Calculations on an O vacancy near the interface of amorphous SiO2 on β-Ga2O3(-201) (3.7 Å into the β-Ga2O3 from interface 1, at a site bonded to 3 Ga) with HISS (remark: one site in one model; a metastable level in HSE06; not converged with the cell's size; the same calculation in HSE06 missed its lab check) yield an ε(+1/0) above the β-Ga2O3 valence band maximum of 3.02 eV. Calculations on an O vacancy with 2 N in place of 2 O beside it near the interface of amorphous Al2O3 on β-Ga2O3(-201) (1.1 Å deep, β-Ga2O3 side of interface 1) with HISS (remark: one site in one model; a metastable level in HSE06; involves a charge at which two N have bonded as N2 or its anion; the defect moves or rebonds away from this site; includes a wider rearrangement of the stack; a broken-symmetry spin state; the same calculation in HSE06 missed its lab check) yield an ε(+3/+2) above the β-Ga2O3 valence band maximum of 2.09 eV.